| Compound | Case | Method | Remark | Result |
|---|---|---|---|---|
| Ir(MeCp) adsorbed on Ir(111) | - | rev-vdW-DF2 | - | net Bader charge on the adsorbate 0.30 e; work function change on adsorption (one adsorbate per 1.03 nm²) -1.41 eV; highest harmonic wavenumber of the adsorbate 3157 cm-1 |
| CHCHCHC adsorbed on the Ni(111) surface | - | rev-vdW-DF2 | - | net Bader charge on the adsorbate -0.79 e; work function change on adsorption (one adsorbate per 0.85 nm²) -0.67 eV; highest harmonic wavenumber of the adsorbate 3057 cm-1 |
| SiCl4 on H-terminated Si0.5Ge0.5(100)-(2×1), with one H per dimer atom | molecularly adsorbed at 0.82 per nm² | r2SCAN+rVV10 | one random arrangement of the alloy | net Bader charge on the adsorbate -0.02 e; vacuum level shift on adsorption -0.03 eV |
| SiClF/t-MoSi2(112) (Si-terminated) | - | rev-vdW-DF2 | - | net Bader charge on the adsorbate -0.08 e; work function change on adsorption (one adsorbate per 1.24 nm²) 0.36 eV; highest harmonic wavenumber of the adsorbate 812 cm-1 |
| Ti(OiPr)4 adsorbed on bare InP(110) | molecularly adsorbed at 0.51 per nm² | r2SCAN+rVV10 | - | net Bader charge on the adsorbate -0.06 e; vacuum level shift on adsorption -0.93 eV |
| RuO4 on fluorinated monoclinic ZrO2(-111) with 18.0 F/nm² | molecularly adsorbed at 0.75 per nm² | r2SCAN+rVV10 | the surface is metastable, as it has a lower form | net Bader charge on the adsorbate 0.05 e; vacuum level shift on adsorption -0.51 eV |
| CCC adsorbed on the Rh(111) surface | - | rev-vdW-DF2 | - | net Bader charge on the adsorbate -0.75 e; work function change on adsorption (one adsorbate per 1.01 nm²) 0.03 eV; highest harmonic wavenumber of the adsorbate 1392 cm-1 |
| CH3CH2CH2CH on Al-terminated γ-TiAl(110) | - | rev-vdW-DF2 | - | net Bader charge on the adsorbate -1.46 e; work function change on adsorption (one adsorbate per 1.37 nm²) -0.36 eV; highest harmonic wavenumber of the adsorbate 3015 cm-1 |
| NiCp adsorbed on Ni/Si-terminated NiSi(010) (axes b < a < c) | - | rev-vdW-DF2 | - | net Bader charge on the adsorbate -0.87 e; work function change on adsorption (one adsorbate per 1.16 nm²) -0.76 eV; highest harmonic wavenumber of the adsorbate 3123 cm-1 |
| SiH3Cl on hydroxylated anatase TiO2(001) with 4.7 terminal OH per nm² | molecularly adsorbed at 0.78 per nm² | r2SCAN+rVV10 | partly dissociated, with a bond stretched by over 18%; the real surface's reconstruction is left out | net Bader charge on the adsorbate 0.21 e; vacuum level shift on adsorption -0.08 eV |
| SiH2Cl2 adsorbed at the a-Al2O3 surface with an F density of 7.2 per nm² | molecularly adsorbed at 0.90 per nm² | r2SCAN+rVV10 | one small patch, and a learned potential made the glass; the surface is metastable, as it has a lower form | net Bader charge on the adsorbate 0.04 e; vacuum level shift on adsorption -0.41 eV |
| β-phase Si3N4(0001) with 6.0 OH and 6.0 NH per square nanometre and H2S adsorbed on it | molecularly adsorbed at 0.67 per nm² | r2SCAN+rVV10 | the surface is metastable, as it has a lower form | net Bader charge on the adsorbate 0.03 e; vacuum level shift on adsorption -0.04 eV |